According to DFT (PBEsol), ordered Ta₀.₅Nb₀.₅C (P4/mmm) has a density of 11.28 g/cm³ and a mean distance to the nearest neighbour of 2.221 Å.

According to DFT (PBE), NiPdSi₂ (Pmn2₁) has a density of 6.699 g/cm³, a mean distance to the nearest neighbour of 2.358 Å, a lattice constant a of 3.407 Å, a lattice constant b of 5.432 Å, a lattice constant c of 5.927 Å and a mean distance from the Ni site to its 10 nearest neighbours of 2.590 Å.

According to DFT (PBE), TaW₄CN₄ (P-6m2) has a density of 15.61 g/cm³, a mean distance to the nearest neighbour of 2.198 Å, a lattice constant a of 2.901 Å, a lattice constant c of 14.37 Å and a mean distance from the W site to its 6 nearest neighbours of 2.201 Å.

According to DFT (PBEsol), HfNb (Cm) has a density of 11.62 g/cm³, a mean distance to the nearest neighbour of 2.826 Å, a lattice constant a of 10.69 Å, a lattice constant b of 3.337 Å, a lattice constant c of 6.886 Å and a β of the conventional cell of 108.6 °.

At the DFT (PBE) level, WC-type NbN (P-6m2) shows a density of 8.168 g/cm³, a mean distance to the nearest neighbour of 2.231 Å, a lattice constant a of 2.954 Å, a lattice constant c of 2.875 Å and a shortest distance from Nb to another atom of 2.231 Å. As measured, NbN (P-6m2) has a = 2.95, c = 2.772 Å (WC type, N-deficient, NbN0.80-NbN0.90). As measured, NbN (NaCl type, Fm-3m) has a density of 8.4 g/cm³.

According to DFT (PBE), hcp Ni (P6₃/mmc) has a density of 8.940 g/cm³, a mean distance to the nearest neighbour of 2.482 Å, a lattice constant a of 2.482 Å, a lattice constant c of 4.087 Å and a mean distance from the Ni site to its 12 nearest neighbours of 2.489 Å. In experiments on it, a = 2.495, c = 4.048 Å (hcp, 298 K). In experiments on Ni (α), the density is 8.9 g/cm³ (293 K).

At the DFT (PBE) level, Ti₂Cd (I4/mmm) shows a density of 6.246 g/cm³, a mean distance to the nearest neighbour of 2.831 Å, a lattice constant a of 2.862 Å, a lattice constant c of 13.52 Å and a mean distance from the Ti site to its 12 nearest neighbours of 2.939 Å. In experiments on it, a = 2.865 Å (C11b).

At the DFT (LDA) level, L12 Pt3In (Pm-3m) shows a density of 18.54 g/cm³, a mean distance to the nearest neighbour of 2.809 Å, a lattice constant a of 3.973 Å and a mean distance from the In site to its 12 nearest neighbours of 2.809 Å. Experimentally, it has a density of 18.33 g/cm³ (yixunite, given as specific gravity) and a = 3.992 Å (L1_2).

At the DFT (PBE) level, Hf₂Sn₃O₁₀ (Cmmm) shows a density of 7.598 g/cm³, a mean distance to the nearest neighbour of 2.093 Å, a lattice constant a of 6.858 Å, a lattice constant b of 6.880 Å, a lattice constant c of 16.18 Å and a mean distance from the Hf site to its 6 nearest neighbours of 2.100 Å.

According to DFT (PBE), cubic CsPbF₃ (Pm-3m) (-1.5% equibiaxial strain in (001)) has a density of 5.733 g/cm³, a mean distance to the nearest neighbour of 2.624 Å, a shortest distance from Cs to its first shell of neighbours of 3.413 Å, a longest distance from Cs to its first shell of neighbours of 3.452 Å and a strain normal to the (001) plane of 0.742 %. Experiment gives unstrained CsPbF3 (Pm-3m) a density of 6 g/cm³.

At the DFT (PBE) level, ordered Na₀.₅Li₀.₅BiO₃ (R3) shows a density of 6.216 g/cm³, a mean distance to the nearest neighbour of 2.119 Å, a lattice constant a of 5.612 Å, a lattice constant c of 15.98 Å and a mean distance from the Bi site to its first shell of neighbours of 2.137 Å.

According to DFT (r2SCAN), rock-salt LiCl (Fm-3m) has a density of 2.134 g/cm³, a mean distance to the nearest neighbour of 2.546 Å, a lattice constant a of 5.091 Å and a mean distance from the Li site to its 6 nearest neighbours of 2.546 Å. Experimentally, it has a density of 2.068 g/cm³ (rock salt, 295 K, X-ray density) and a = 5.13 Å (cF8).

According to DFT (r2SCAN), Cd2SSe (P-4m2) (P-4m2 order with 67% unlike pairs) has a density of 5.139 g/cm³ and a mean distance to the nearest neighbour of 2.582 Å.

According to DFT (LDA), Y₅N₃P₂ (R-3m) has a density of 5.471 g/cm³, a mean distance to the nearest neighbour of 2.505 Å, a lattice constant a of 3.567 Å, a lattice constant c of 45.33 Å and a mean distance from the Y site to its first shell of neighbours of 2.459 Å.

According to DFT (PBE), CsCl-type ScAl has a density of 3.089 g/cm³, a mean distance to the nearest neighbour of 2.929 Å, a lattice constant a of 3.382 Å and a mean distance from the Al site to its 8 nearest neighbours of 2.929 Å. In experiments on ScAl (Pm-3m), a = 3.45 Å (CsCl type, 298 K).

According to DFT (PBEsol), SnSe2 (Fd-3m) has a density of 5.792 g/cm³, a mean distance to the nearest neighbour of 2.715 Å, a lattice constant a of 10.83 Å and a mean distance from the Se site to its 3 nearest neighbours of 2.715 Å. In experiments on SnSe2 (trigonal, P-3m1), the density is 6.01 g/cm³.

At the DFT (PBEsol) level, SrPbSe₂ (R-3m) shows a density of 6.404 g/cm³, a mean distance to the nearest neighbour of 3.084 Å, a lattice constant a of 4.357 Å, a lattice constant c of 21.43 Å and a mean distance from the Sr site to its 6 nearest neighbours of 3.086 Å.

At the DFT (PBEsol) level, Ca₃In₂P₄ (Pnnm) shows a density of 3.762 g/cm³, a mean distance to the nearest neighbour of 2.667 Å, a lattice constant a of 6.392 Å, a lattice constant b of 15.66 Å, a lattice constant c of 4.176 Å and a mean distance from the P site to its first shell of neighbours of 2.857 Å.

According to DFT (PBEsol), MgCo₆Si₆ (P6/mmm) has a density of 6.032 g/cm³, a mean distance to the nearest neighbour of 2.339 Å, a lattice constant a of 4.845 Å, a lattice constant c of 7.400 Å and a mean distance from the Si site to its first shell of neighbours of 2.390 Å.

According to DFT (PBEsol), ordered In₀.₅Ga₀.₅N (P3m1) has a density of 6.589 g/cm³, a mean distance to the nearest neighbour of 1.994 Å, a lattice constant a of 3.354 Å, a lattice constant c of 5.500 Å and a mean distance from the Ga site to its first shell of neighbours of 1.924 Å.

At the DFT (PBEsol) level, rutile NbO2 (P42/mnm) shows a density of 5.941 g/cm³, a mean distance to the nearest neighbour of 2.010 Å, a lattice constant a of 4.920 Å, a lattice constant c of 2.884 Å and a mean distance from the Nb site to its 6 nearest neighbours of 2.042 Å. In experiments on NbO2 (P42/mnm), the density is 5.9 g/cm³ (rutile type) and a = 4.82, c = 2.98 Å (C4 (rutile type)).

At the DFT (PBE) level, L10 CoPt (P4/mmm) (ferromagnetic (100) planes stacked antiferromagnetically) shows a density of 15.71 g/cm³ and a mean distance to the nearest neighbour of 2.650 Å. Experiment gives CoPt (phase not stated) a density of 15.7 g/cm³ (X-ray density).

According to PBE+D3(BJ), TaSSe (P-3m1) (P-3m1 order with 10% unlike pairs) has a density of 8.150 g/cm³ and a mean distance to the nearest neighbour of 2.509 Å.

According to DFT (PBEsol), C15 CaAl₂ (Fd-3m) (+2% equibiaxial strain in (001)) has a density of 2.423 g/cm³, a mean distance to the nearest neighbour of 2.974 Å, a shortest distance from Ca to its first shell of neighbours of 3.279 Å, a longest distance from Ca to its first shell of neighbours of 3.473 Å and a strain normal to the (001) plane of -0.875 %. Experiment gives unstrained CaAl2 (Fd-3m) a density of 2.405 g/cm³ (X-ray density).